tetragonal Ag₃Br₄ (I4₁/amd, No. 141) by r2SCAN+rVV10 -> Ag–Br nearest-neighbor distance 2.63 Å
Rb3Tl3CuCl8 (C2/m) by r2SCAN+U+rVV10 -> Cu–Cl nearest-neighbor distance 2.30 Å, Tl–Cl nearest-neighbor distance 3.15 Å, Rb–Cl nearest-neighbor distance 3.17 Å
orthorhombic Y₂AlSi (Amm2, No. 38) by r2SCAN meta-GGA -> Al–Si nearest-neighbor distance 2.54 Å, Y–Si nearest-neighbor distance 3.03 Å, Y–Al nearest-neighbor distance 3.04 Å
UBrF2 (Cmcm) by r2SCAN+U -> U–F nearest-neighbor distance 2.45 Å, U–Br nearest-neighbor distance 3.04 Å
Zr2NbPt (P4/mmm) by r2SCAN meta-GGA -> Zr–Nb nearest-neighbor distance 2.91 Å, Zr–Pt nearest-neighbor distance 2.91 Å
tetragonal YAg₂Ga₂ (P4/nmm, No. 129) by r2SCAN meta-GGA -> Ag–Ga nearest-neighbor distance 2.48 Å, Y–Ga nearest-neighbor distance 3.21 Å
CsKNbCl6 (P-31c) by r2SCAN+rVV10 -> Nb–Cl nearest-neighbor distance 2.43 Å, K–Cl nearest-neighbor distance 3.12 Å, Cs–Cl nearest-neighbor distance 3.40 Å
monoclinic Sr₂Pd₂Sb (C2/c, No. 15) by r2SCAN+rVV10 -> Pd–Sb nearest-neighbor distance 2.75 Å, Sr–Pd nearest-neighbor distance 3.12 Å
triclinic C₂₀H₁₃ClN₂O₃S (P1̄, No. 2) by r2SCAN+rVV10 -> C–S nearest-neighbor distance 1.77 Å
monoclinic K₂CdP₂O₇ (C2/c, No. 15) by r2SCAN meta-GGA -> P–O nearest-neighbor distance 1.51 Å, Cd–O nearest-neighbor distance 2.28 Å, K–O nearest-neighbor distance 2.68 Å
monoclinic La₄CNF₂ (P2/m, No. 10) by r2SCAN meta-GGA -> La–N nearest-neighbor distance 2.56 Å, La–C nearest-neighbor distance 2.58 Å, La–F nearest-neighbor distance 2.75 Å
tetragonal La₅MgIn₄ (P4/mmm, No. 123) by r2SCAN meta-GGA -> La–In nearest-neighbor distance 3.39 Å, La–Mg nearest-neighbor distance 3.45 Å
monoclinic PdAu₂Bi₆ (P2₁/c, No. 14) by r2SCAN+rVV10 -> Pd–Bi nearest-neighbor distance 2.79 Å, Au–Bi nearest-neighbor distance 2.88 Å
rhombohedral Ca₂Ag₅Zn₁₂ (R3̄m, No. 166) by r2SCAN meta-GGA -> NN Zn–Zn separation 2.58 Å, Ag–Zn nearest-neighbor distance 2.62 Å, NN Ag–Ag separation 2.72 Å, Ca–Ag nearest-neighbor distance 3.15 Å
orthorhombic Bi₂TiO₅ (Cmcm, No. 63) by r2SCAN meta-GGA -> Ti–O nearest-neighbor distance 1.82 Å, Bi–O nearest-neighbor distance 2.19 Å
orthorhombic NbZnGa (Amm2, No. 38) by r2SCAN meta-GGA -> NN Zn–Zn separation 2.39 Å, Zn–Ga nearest-neighbor distance 2.43 Å, Nb–Ga nearest-neighbor distance 2.89 Å